{"formula": "cubic GaFeRu2", "sg": "Fm-3m", "xc": "r²SCAN", "electronic density of states at the Fermi level N(EF) [per eV per atom]": 0.65}
{"formula": "orthorhombic Al5Pd6Mn", "sg": "Cmmm", "xc": "r²SCAN", "electronic density of states at the Fermi level N(EF) [per eV per atom]": 0.32}
{"formula": "monoclinic Al11CuY", "sg": "C2/m", "xc": "r²SCAN", "electronic density of states at the Fermi level N(EF) [per eV per atom]": 0.43}
{"formula": "tetragonal Ir3NiSc2Si4", "sg": "P-4m2", "xc": "r²SCAN", "electronic density of states at the Fermi level N(EF) [per eV per atom]": 0.38}
{"formula": "orthorhombic NbHfAs2Te2", "sg": "Imm2", "xc": "r²SCAN", "electronic density of states at the Fermi level N(EF) [per eV per atom]": 0.38}
{"formula": "orthorhombic PaRhKS3", "sg": "Cmcm", "xc": "r²SCAN", "electronic density of states at the Fermi level N(EF) [per eV per atom]": 0.16}
{"formula": "LaZn2As2", "sg": "P-3m1", "xc": "r²SCAN", "electronic density of states at the Fermi level N(EF) [per eV per atom]": 0.34}
{"formula": "tetragonal AuRh2Hf", "sg": "P4/mmm", "xc": "r²SCAN", "electronic density of states at the Fermi level N(EF) [per eV per atom]": 0.67}